DFT results

formula & symmetry & system & theory & G [GPa] & Young modulus [GPa] & lab value \\
\hline
orthorhombic GdScVB6 & Pmma, No. 51 & - & DFT (PBE) & 191 & 434 & - \\
tetragonal Cr2Re2Mn & I4/mmm, No. 139 & - & DFT (PBE) & 90 & 241 & - \\
hexagonal NiO2 & P63mc, No. 186 & - & r2SCAN+rVV10 & 53 & 133 & - \\
LuAgIn & P-62m & - & r2SCAN meta-GGA & 42 & 108 & - \\
hexagonal LiMgB & P63/mmc, No. 194 & - & r2SCAN meta-GGA & 32 & 76 & - \\
Gd2B4C & Immm & - & r2SCAN meta-GGA & 126.3 & 300 & - \\
rhombohedral PbCdTi2O6 & R-3, No. 148 & - & r2SCAN meta-GGA & 28 & 68 & - \\
hexagonal ThAl3 & P63/mmc, No. 194 & - & r2SCAN meta-GGA & 46 & 118 & - \\
hexagonal BaPt2Cu3 & P6/mmm, No. 191 & - & r2SCAN meta-GGA & 42 & 112 & - \\
minrecordite (CaZn(CO3)2) & - & - & r2SCAN meta-GGA & 42 & 111 & - \\
orthorhombic TiOsSi & Pnma, No. 62 & treated as non-magnetic & r2SCAN meta-GGA & 106 & 275 & - \\
γ-MoC & - & - & r2SCAN meta-GGA & 254 & 618 & - \\
monoclinic RbK3Pt2C4 & P21/m, No. 11 & - & r2SCAN+rVV10 & 20 & 52 & - \\
rhombohedral PbPtF6 & R-3m, No. 166 & - & r2SCAN meta-GGA & 21 & 57 & - \\
cubic CoBe5 & F-43m, No. 216 & - & DFT (PBE) & 134 & 310 & - \\
Pd4Sn & I4/m & - & DFT (PBE) & 35 & 99 & - \\
tetragonal Rh2VGe & I4/mmm, No. 139 & - & r2SCAN meta-GGA & 87 & 230 & - \\
NpOSe & P4/nmm & - & r2SCAN meta-GGA & 66 & 166 & - \\
Li4BN2H & Immm & no spin & r2SCAN meta-GGA & 46 & 111 & - \\
ThPdPb & P-62m & - & r2SCAN meta-GGA & 33 & 89 & - \\
orthorhombic Nb3AuH2 & Ama2, No. 40 & - & r2SCAN meta-GGA & 61 & 165 & - \\
monoclinic Rb2Tl8S5 & C2, No. 5 & - & r2SCAN+rVV10 & 11 & 28 & - \\
cubic RbKSe & F-43m, No. 216 & - & r2SCAN+rVV10 & 7 & 19 & - \\
orthorhombic ScRhAs & Pnma, No. 62 & - & r2SCAN meta-GGA & 70 & 183 & - \\
hexagonal TaMoN2 & P63/mmc, No. 194 & - & r2SCAN meta-GGA & 260 & 628 & - \\
tetragonal Sc2Zr2As3S & P4/mmm, No. 123 & - & r2SCAN meta-GGA & 65 & 162 & - \\
orthorhombic CoPt3O6 & Cmmm, No. 65 & - & r2SCAN meta-GGA & 81 & 216 & - \\
orthorhombic Mo2BC & Cmcm, No. 63 & - & r2SCAN meta-GGA & 195.7 & 491 & Young's modulus = 460 GPa (orthorhombic) \\
tetragonal ZrNb2O6 & P42/mnm, No. 136 & - & DFT (PBE) & 82 & 218 & - \\
perovskite KVF3 & Pm-3m, No. 221 & - & DFT (PBE) & 32 & 82 & - \\
monoclinic U2O3Cl4 & C2/m, No. 12 & - & r2SCAN+rVV10 & 24 & 62 & - \\
CuCo2O4H & R-3m & - & r2SCAN+rVV10 & 75 & 201 & - \\